Simulation summary

## cubic Nb [Im-3m], isolated [110] wire in vacuum, 1.09 nm in diameter,, 24 atoms/cell
PBEsol on rescaled r2SCAN geometries results
remark: this method missed its lab check on elements' work functions
work function: 3.68 eV

## low-density a-InGaZnO4 model with ρ = 5.24 g·cm⁻³, Zn atom (bonded to 4 O; 3.30 Å from the defect) at interstitial H (charge +1; as a hydroxyl; nearest metals Ga at 2.5 Å, Zn at 2.7 Å, In at 2.9 Å, Ga at 3.0 Å and In at 3.0 Å)
HSE06 on r2SCAN geometries results
remark: such values missed their lab check; a learned potential made the glass
quadrupole coupling C_Q of ⁶⁷Zn: -25.7 MHz

## normal-density amorphous SiO2 generated by bond switching, reaction Si-O + HF → Si-F + H-O of one molecule with one Si-O bond, mean value for 3 representative bonds
rev-vdW-DF2 on r2SCAN+rVV10 geometries results
remark: barely checked against measurements; the glass is a bond-switching model; probably about 0.2 eV too low, to judge by coupled cluster on molecules
transition-state energy (relative to the free gas and the empty glass): 1.14 eV
activation barrier (from the molecule's lowest state beside the bond): 1.44 eV

## a-W45B30N25, from a melt-quench simulation
PBEsol results
remark: some light atoms bonded to each other; a learned potential made the glass
density: 13.4 g/cm³

## SiMe3(NHSiMe3) adsorbed on hydroxylated rutile SnO2(110), with 4.7 terminal OH and 4.7 bridging OH per nm², not dissociated, surface concentration 0.78E14 cm-2
r2SCAN+rVV10 results
remark: not checked against measurements; depends on the slab's thickness
adsorption energy (negative if bound): -0.81 eV

## amorphous InGaZnO_x (In/Ga/Zn molar ratio 10/1/1), In atom (neighbours O at 2.08, 2.11, 2.14, 2.14 and 2.20 Å; nearest metal In at 3.15 Å; 2.43 Å from the defect) at an O vacancy (charge +2; the missing O was bonded to 4 In; nearest metals In at 2.3 Å, In at 2.4 Å, In at 2.4 Å, In at 2.8 Å and In at 3.4 Å)
LAK on r2SCAN geometries results
remark: such values missed their lab check, which had only other elements; a learned potential made the glass
quadrupole coupling C_Q of ¹¹⁵In: 146 MHz
field-gradient asymmetry η: 0.32

## gas-phase dissociation MoO2EtCl → MoO2Cl + C2H5
r2SCAN-D4//ωB97X-D3(BJ) results
remark: not checked against measurements
bond dissociation energy at 0 K: 2.77 eV

## Si(100)(2×1) with 0.5 ML NH2 and 0.5 ML H paired on each dimer, with NH2 confined to one side of the row, Cl atom (bonded to Si; Cl-Si 2.08 Å) of intact adsorbed SiH2Cl2, θ = 0.85 nm⁻²
PBEsol ΔSCF on r2SCAN+rVV10 geometries results
remark: not checked against measurements; at best metastable, as a reacted form is lower
core-level Cl 2p3/2 binding-energy shift (relative to Cl bonded to Si in gaseous SiH2Cl2): -2.70 eV

## the reaction RhH(CO)4(g) + 4 O3(g) → Rh(s) + 4 CO2(g) + 1/2 H2(g) + 4 O2(g)
optB88-vdW//rev-vdW-DF2 results
remark: this method missed its lab check, putting depositions too far uphill
electronic reaction energy: -15.87 eV
reaction free energy with each gas at 1 bar (200 °C): -17.62 eV
reaction free energy with each gas at 1 bar (300 °C): -18.01 eV
reaction free energy with each gas at 1 bar (400 °C): -18.39 eV

## Y substitutional at the Mo site of freestanding single-layer 2H-MoS2
dielectric-dependent range-separated hybrid r2SCAN results
remark: such values missed their lab check
transition level above valence band (+1/0): 0.27 eV
transition level below conduction band (+1/0): 2.49 eV
transition level relative to the vacuum level (+1/0): -6.39 eV
transition level above valence band (0/-1): 1.28 eV
transition level below conduction band (0/-1): 1.47 eV
transition level relative to the vacuum level (0/-1): -5.37 eV

## fluorine-doped silicate glass (SiOF) with 7 at% F (Si36F8O68 supercell), one NO molecule
r2SCAN+rVV10 results
remark: not checked against measurements; the glass is a bond-switching model; the search can miss sites where the gas takes an electron or reacts; in some cells a lower path may be missing
barrier to permeation (highest point of the easiest path through the glass, relative to the free gas, median over 5 cells): 0.30 eV
barrier to permeation with zero-point energy (highest point of the easiest path through the glass, relative to the free gas, median over 5 cells): 0.35 eV
barrier to diffusion (highest point of the easiest path through the glass, relative to the lowest site, median over 5 cells): 0.63 eV
barrier to diffusion with zero-point energy (highest point of the easiest path through the glass, relative to the lowest site, median over 5 cells): 0.65 eV

## As-doped 2H-MoS2 (P63/mmc) with 1% of S sites substituted (3.7×10²⁰ cm⁻³), bulk layered compound, periodic impurities in the neutral charge state, lattice vectors from r2SCAN+rVV10 before doping, SOC off
r2SCAN on r2SCAN+rVV10 geometries results
remark: the same calculation in HSE06 missed its lab check
optical effective mass of the holes: 0.811 m_e
unscreened plasma energy: 0.792 eV

## Al(CH3)Br dissociation into AlBr and CH3 on the Al-terminated (110) surface of γ-TiAl
harmonic transition-state theory on rev-vdW-DF2 results
remark: this method missed its lab check on barriers
log10 of the forward rate constant in s⁻¹ (200 °C): 7.9
log10 of the forward rate constant in s⁻¹ (300 °C): 8.6
log10 of the forward rate constant in s⁻¹ (400 °C): 9.1
log10 of the backward rate constant in s⁻¹ (300 °C, per site at unit coverages): 11.4

## amorphous InGaZnO_x (In/Ga/Zn molar ratio 1/2/1), O atom (bonded to 1 In, 1 Ga and 1 Zn; 3.23 Å from the defect) at interstitial H (charge -1; as a hydroxyl; nearest metals Ga at 2.5 Å, Ga at 2.6 Å, Ga at 2.9 Å, Ga at 3.0 Å and Zn at 3.2 Å)
r2SCAN results
remark: not checked against measurements; a learned potential made the glass; metals trap two of the electrons, and in HSE06 such forms are almost never as stable as charge +1; without the cell's charged background, about 0.2 eV higher per unit of positive charge; with the core hole its sign may differ
initial-state O 1s binding-energy shift (relative to its element's mean in the defect-free film): -0.27 eV
initial-state O 1s binding-energy shift (relative to the same atom without the defect): 0.05 eV

## hybrid organosilica glass (SiCOH) with CH2 substituted for one in four bridging oxygens (simulation cell Si32C16O48H32), reaction Si-C + HF → Si-F + H-C of one molecule with one Si-C bond, for one representative 1.86 Å Si–C bond, attacked Si coordinated by 2 O and 2 C, leaving C by 2 H and 2 Si, at 108°, 110° and 118° to the breaking bond
transition-state theory on r2SCAN+rVV10 results
remark: not checked against measurements; the glass is a bond-switching model; may be several orders of magnitude too high; no tunnelling or back reaction
log10 of the rate constant in s⁻¹ (once the molecule is beside the bond, 25 °C): -20.7
log10 of the rate per bond in s⁻¹ (in equilibrium with the gas at 1 bar, 25 °C): -20.8

## monoclinic HfO2 [P21/c], Au on Hf's site, net spin 0 μB at charge -1 and 1 μB at charge -2
HISS results
remark: such values missed their lab check
emission width at 0 K (electron capture at charge -1): 0.64 eV

## tetragonal BaCd11 [I4_1/amd]
r2SCAN results
lattice constant a: 12.050 Å
lattice constant c: 7.772 Å
measured: a = 12.02, c = 7.74 Å (BaCd11 type, X-ray diffraction)

## the gas-phase reaction BH3(CO) → BH3 + CO
PBE0-D3(BJ) results
B-C distance to the leaving ligand in the reactant: 1.511 Å
total Wiberg-Mayer bond order to the leaving ligand: 1.13
relaxed force constant of the bond that breaks: 338 N/m
Bader charge on the leaving ligand in the reactant: -0.24 e
electronic dissociation energy to unrelaxed fragments: 204 kJ/mol

## alpha-GeTe [R3m], Ti on Ge's site
r2SCAN+rVV10 results
Bader charge of the Ti atom (defect charge +2): 1.51 e
Bader charge of the Ti atom (defect charge +1): 1.41 e
Bader charge of the Ti atom (defect charge 0): 1.24 e

## β-Si3N4(10-10) with 4.5 NH2 and 4.5 NH per nm², surface N atom (bonded to 2 H and Si, and to Hf of the adsorbate; donating an H bond to N; level with the adsorbate-free surface's top heavy atom) beside the adsorbed product of the step N-H* + Hf(NMe2)4 → N-Hf(NMe2)3* + HNMe2, coverage 0.76 per nm²
HSE06 ΔSCF on r2SCAN+rVV10 geometries results
remark: its lab check passed, but had no case like this; the product may have lower forms
core-level N 1s binding energy (from the vacuum level of the adsorbate-free surface, calibrated to one measured line): 402.69 eV
core-level N 1s binding-energy shift (relative to the substrate's own line): 1.29 eV

## MoNCl3* → MoNCl2* + Cl* on the Mo/N-terminated β-Mo2N(001) surface
optB88-vdW//rev-vdW-DF2 results
remark: the same calculation in rev-vdW-DF2 missed its lab check
activation barrier from the adsorbed reactant: 0.18 eV

## P substituting for Si at the Σ9 (221)[1-10] symmetric tilt grain boundary in fluorite CoSi2, Si substitutional site, 2.0 Å off the boundary plane, 1 solute/1.27 nm²
r2SCAN results
remark: not checked against measurements
segregation energy from a substitutional site in bulk CoSi2 (negative if bound): -0.29 eV

## Te-doped GaN (P63mc, 2.78% of N sites substituted, 1.2×10²¹ cm⁻³), periodic neutral impurities, r2SCAN lattice of the undoped host, spin-orbit coupling neglected
r2SCAN results
remark: not checked against measurements; the valence band edge is ill-defined
shift on doping of the lowest level into which the valence band edge splits: -0.236 eV
spectral weight of the lowest level into which the valence band edge splits: 44 %
shift on doping of the second-lowest level into which the valence band edge splits: 0.279 eV
spectral weight of the second-lowest level into which the valence band edge splits: 49 %

## interfacial Ru in the Cu(111)/N-TiN(111) coincidence interface (N-terminated TiN), solute on an Cu site 0.4 Å from the interface, one per 0.66 nm², 4:3 cell match, 30° rotation, TiN strain -2.4% and -2.4%
r2SCAN results
remark: not checked against measurements; an idealized interface, with no sites tried inside the TiN; the two sides sheared, so it depends on the coverage
segregation energy from a substitutional site in bulk Cu (negative if bound): -0.08 eV